[HSE06+rVV10 on r2SCAN+rVV10 geometries] one Bi atom on free-standing graphene with a divacancy whose 4 rim atoms each carry one H (remark: the same calculation in r2SCAN+rVV10 missed its lab check): E_ads at the most favorable site, referenced to the isolated atom, positive for binding = 0.05 eV, penetration transition-state energy vs. free atom = 3.70 eV, energy change from an adatom on the pristine sheet to the most stable site = 0.14 eV, saddle-point energy for permeation through the sheet, relative to an adatom on the pristine sheet = 3.89 eV
[HSE06 on r2SCAN geometries] BP (space group F-43m), inclusion of four hexagonally stacked layers on (111), both faces together: electron potential-energy step across the fault, towards the cation face = -0.206 eV
[rev-vdW-DF2] Rh(acac) adsorbed on Rh(111) precovered with 2.5 I per nm², 1.57 nm² cell, acac: acetylacetonate (remark: this method missed its lab check on clean surfaces): formation energy relative to Rh(s), CH4(g), H2O(g) and H2(g) = 5.34 eV
[HSE06 + one-dimensional multiphonon theory] silicon, (Vac_Si + Ga_Si) complex, total magnetization (μB): 1 for q = 0, 2 for q = -1 (remark: the spin is unsure; such values missed their lab check badly, and real capture can be far faster): direct MPE electron capture cross section at 300 K (initial charge 0) = 3.6e-16 cm², direct MPE electron capture cross section at 150 K (initial charge 0) = 7.8e-17 cm², direct MPE electron capture cross section at 450 K (initial charge 0) = 5.7e-16 cm², electron capture coefficient Cn at 300 K by direct multiphonon capture, initial charge state 0 = 7.4e-09 cm³/s, activation energy of the electron capture cross-section near 300 K, charge state 0 = 0.04 eV
[r2SCAN+rVV10] a-SiBCN (8 at.% H, Si28B24N54C8H10 supercell), reaction B-N + NH3 → B-NH2 + H-N of one molecule with one B-N bond, local geometry of one bond chosen for a low-lying saddle point: length 1.46 Å, target B attached to 1 N and 2 C, departing N attached to 1 B and 2 Si at 98° and 130° relative to the bond (remark: the glass is a bond-switching model; this glass's gap and easiest reactions may be those of defects; the attacked bond doesn't fully break): ZPE correction to the barrier measured from the separated reactants (free gas and empty glass) = 0.03 eV, ZPE-corrected minus uncorrected reaction energy (both measured from the free gas and the empty glass) = 0.15 eV
[r2SCAN+rVV10] Ti(NMe2)4 adsorbed on β-Si3N4(0001) with 6.0 NH2 and 6.0 NH per nm², coverage 0.67 per nm², intact (remark: not checked against measurements): E_slab+ads − E_slab − E_ads,free = -0.88 eV
[HSE06 on r2SCAN geometries] amorphous In-Ga-Zn-O (In:Ga:Zn = 5:1:6), Zn atom (bonded to 5 O; 3.93 Å from the defect) at an O vacancy (charge 0; the missing O was bonded to 2 In and 2 Zn; nearest metals In at 1.6 Å, Zn at 1.8 Å, Zn at 2.1 Å, In at 2.3 Å and Ga at 3.7 Å) (remark: such values missed their lab check; a learned potential made the glass): C_Q (e²qQ/h) of ⁶⁷Zn = -25.7 MHz
[HSE06 (partly with r2SCAN force constants) + T-matrix and Boltzmann transport] zinc(II) oxide, Na_Zn center, -1 charge state, 1 × 10²⁰ defects per cm³, excluding scattering by free carriers, isotropic average (remark: the same calculation in r2SCAN missed its lab check on dopants that give free carriers; the defect's scattering is probably a little low): 300 K lattice thermal conductivity with phonon MFPs boundary-limited to 20 nm = 10.0 W/m·K, 300 K lattice thermal conductivity with phonon MFPs boundary-limited to 100 nm = 19.4 W/m·K, 300 K lattice thermal conductivity with phonon MFPs boundary-limited to 1000 nm = 32.5 W/m·K
[r2SCAN-D4//ωB97X-D3(BJ)] gas-phase dissociative electron attachment e⁻ + MoCpBr2 → MoCpBr + Br⁻ (remark: not checked against measurements): reaction threshold energy from thermochemistry at 0 K = 0.19 eV
[r2SCAN + Boltzmann transport with a constant mean free path] L12 scandium trialuminide, r²SCAN geometry (remark: this method missed its lab check; the bands' parts of the mean Hall coefficient nearly cancel, so unequal scattering could change even its sign): single-band carrier concentration at 295 K from the absolute value of the mean RH = 25.0 ×10²² cm⁻³, Hall mobility μH at 295 K per nanometer of mean free path = 0.190 cm2/V·s
[HSE06 on r2SCAN geometries] amorphous InGaZnO4, In atom (bonded to 5 O and 1 H; to 6 O without the defect; 2.21 Å from the defect) at an O vacancy holding one H (charge +1; as H on metal; the missing O was bonded to 3 In and 1 Zn; nearest metals In at 2.1 Å, In at 2.3 Å, In at 2.4 Å, Zn at 2.4 Å and Zn at 3.0 Å) (remark: such values missed their lab check, which had only other elements; a learned potential made the glass): C_Q (e²qQ/h) of ¹¹⁵In = 223 MHz
[harmonic transition-state theory on RPBE//rev-vdW-DF2] *SiHI2 → *SiI2 + *H on the Co/Si-terminated CoSi(100) facet: decadic logarithm of the forward rate coefficient in s⁻¹ at 200 °C = 12.9, decadic logarithm of the forward rate coefficient in s⁻¹ at 300 °C = 12.9, decadic logarithm of the forward rate coefficient in s⁻¹ at 400 °C = 13.0, log10(k_rev/s⁻¹) at 300 °C, per site at unit coverages = 12.5